DFT results

Ir6Zn3Al2Ga (Immm) / DFT-LDA / N(E) within ~0.4 eV of EF 0.317 states/eV per atom
Y4Rh4PbSi3 (I4mm) / DFT (PBEsol) / N(E) within ~0.4 eV of EF 0.694 states/eV per atom / VRH shear modulus G 56.63 GPa / E_Hill 144.3 GPa / Γ-point frequency of the computational cell's topmost phonon branch 327.9 cm⁻¹ / formation energy referenced to the P4/nmm phases of YRhSi and YRhPb 46.34 meV/atom / polycrystalline Poisson's ratio ν (Hill average) 0.274
Mg2HfZr7Zn2 (I4mm), +3% strain along [001], no Poisson relaxation / HSE06 hybrid DFT / N(E) within ~0.4 eV of EF 0.602 states/eV per atom / energy relative to the unstrained structure 5.527 meV/atom / σ (uniaxial, tension positive) 2.215 GPa
CoPtSi4 (P4/mmm) / SOGGA (remark: doubtful) / N(E) within ~0.4 eV of EF 0.250 states/eV per atom
La6P4TeSe (C2/m) / vdW-DF3-opt2 / N(E) within ~0.4 eV of EF 0.334 states/eV per atom / formation energy referenced to the Immm phases of La3P2Te and La3P2Se 1.952 meV/atom
ReWCr10 (C2/m) / WC (remark: doubtful: the run may have ended in a false, metastable or unconverged electronic or spin state) / N(E) within ~0.4 eV of EF 1.007 states/eV per atom / maximum site-projected spin moment 0.000 Bohr magnetons
La3TlZn2 (P-3m1) / r2SCAN meta-GGA / N(E) within ~0.4 eV of EF 0.935 states/eV per atom
CrB-type scandium monosilicide / rSCAN / N(E) within ~0.4 eV of EF 0.494 states/eV per atom